TiGeSi in Fdd2 | PW91 | N(E) within ~0.2 eV of E_F: 0.364 states/eV per atom
SnHfGe2 in P-4m2 | LDA (remark: doubtful) | N(E) within ~0.2 eV of E_F: 0.225 states/eV per atom
ZB InP, +1% equibiaxial strain in (001) | GW (G₀W₀@PBEsol) | calculated minimum direct energy gap: 1.054 eV [measured: unstrained InP (sphalerite, F-43m): band gap 1.35 eV (at Γ)]
SnGeO4 in Cmmm | SCAN | volume: 10.7 Å³ per atom
Sc2GeHfO7 in Cm, +2% equibiaxial strain in (001) | B3LYP | calculated minimum direct energy gap: 6.615 eV
NbN in I4_1md, -2.25% (001) biaxial strain, out-of-plane dimension fixed | PET-OMAD-S (machine-learned potential) (remark: without LO-TO splitting) | highest optical phonon frequency at Γ: 589 cm-1
CdZnSSe in R3m, +1% equibiaxial strain in (0001) | r2SCAN | lowest q = 0 optical phonon frequency ν_opt (minus sign if imaginary): 47.61 cm-1
BaPbZr2O6 in P4/mmm | WC | E_f: -3.13 eV per atom